Calculated properties

1. two-layer pseudowollastonite (CaSiO3): Boltzmann equation in r²SCAN mean width of the phonons, as a share of their frequency, at 300 K by the Boltzmann equation in r2SCAN 8.51 %